Computed values

| formula | system | theory | remark | apparent activation energy relative to the gas-phase reactant [eV] |
|---|---|---|---|---|
| surface reaction MoOCl4_ads → MoCl4_ads + O_ads on Mo(321) with 7.2 × 10¹⁴ cm⁻² of preadsorbed CO | lateral cell area: 1.11 nm² | optB88-vdW//rev-vdW-DF2 | the same calculation in rev-vdW-DF2 missed its lab check on clean surfaces' barriers; the saddle has no imaginary mode on a rigid slab; the layer rearranges into a higher form than its reference, and a lower one may exist; any barrier to entering the layer is left out; further bonds break past the saddle | -4.46 |